First-principles data

the reaction CH3OH* → CH3O* + H* on Ru(0001) precovered with 1.3 (Cp) per nm², 1.59 nm² cell by optB88-vdW//rev-vdW-DF2 (remark: the same calculation in rev-vdW-DF2 missed its lab check on clean surfaces' barriers; the clean surface's cell may differ in width) -> change in transition-state energy from the clean surface, with both energies relative to the gas -0.06 eV
the reaction Rh(acac)(cod)* → Rh(acac)* + cod* on Rh(211) precovered with 4.5 Si per nm², 1.78 nm² cell, acac: acetylacetonate, cod: 1,5-cyclooctadiene by optB88-vdW//rev-vdW-DF2 (remark: the same calculation in rev-vdW-DF2 missed its lab check on clean surfaces' barriers; the clean surface was searched harder than the layer; DFT didn't follow the whole path; it binds differently on the clean surface) -> change in transition-state energy from the clean surface, with both energies relative to the gas 0.82 eV
the reaction Ir(CH2CHCHCH2)(Cp)* → Ir(CH2CHCCH2)(Cp)* + H* on Ir(211) precovered with 7.7 O per nm², 1.82 nm² cell by optB88-vdW//rev-vdW-DF2 (remark: the same calculation in rev-vdW-DF2 missed its lab check on clean surfaces' barriers; the barrier may be too high, as the path starts above the reactants' lowest state; the clean surface was searched harder than the layer; it binds differently on the clean surface) -> change in transition-state energy from the clean surface, with both energies relative to the gas 3.15 eV